Q: What does harmonic transition-state theory on r²SCAN+rVV10//rev-vdW-DF2 give for splitting of CH2CH* into co-products CH2* and CH* on the (211) face of rhodium (remark: the same calculation in rev-vdW-DF2 missed its lab check on barriers; the slab's lower magnetic state isn't used)?
A: The log10(k_f/s⁻¹) at 200 °C is 2.8, the log10(k_f/s⁻¹) at 300 °C is 4.5, the log10(k_f/s⁻¹) at 400 °C is 5.7 and the log10(k_rev/s⁻¹) at 300 °C, per site at unit coverages is 0.3.

Task: estimate the harmonic transition-state theory on optB88-vdW//rev-vdW-DF2 result for the reaction CCHCHCHO* → CCHCCHO* + H* on Mo(321) (remark: the same calculation in rev-vdW-DF2 missed its lab check on barriers).
Answer: log10(k_f/s⁻¹) at 200 °C 8.8, log10(k_f/s⁻¹) at 300 °C 9.6, log10(k_f/s⁻¹) at 400 °C 10.2 and log10(k_rev/s⁻¹) at 300 °C, per site at unit coverages 4.3

Q: What does harmonic transition-state theory on RPBE//rev-vdW-DF2 give for the reaction Sc(CH3)Cl2* + H* → ScCl2* + CH4* on Al/Sc-terminated Al3Sc(111) (remark: the saddle is only one stage's, and another may be higher; DFT didn't follow the whole path)?
A: The log10 of the site-normalized forward rate constant in s⁻¹ at unit coverages, 200 °C is 5.7, the log10 of the site-normalized forward rate constant in s⁻¹ at unit coverages, 300 °C is 7.1, the log10 of the site-normalized forward rate constant in s⁻¹ at unit coverages, 400 °C is 8.0 and the log10(k_rev/s⁻¹) at 300 °C, per site at unit coverages is 4.1.

Q: What does harmonic transition-state theory on rev-vdW-DF2 give for the reaction Mo(CH3NCH2)(N(CH3)2)3* → Mo(N(CH3)2)3* + CH3NCH2* on Si-terminated hexagonal MoSi2(10-11) (remark: this method missed its lab check on barriers; no saddle, as the path falls straight to the products)?
A: The log10(k_f/s⁻¹) at 200 °C is 12.8, the log10(k_f/s⁻¹) at 300 °C is 13.0, the log10(k_f/s⁻¹) at 400 °C is 13.1 and the log10(k_rev/s⁻¹) at 300 °C, per site at unit coverages is 1.3.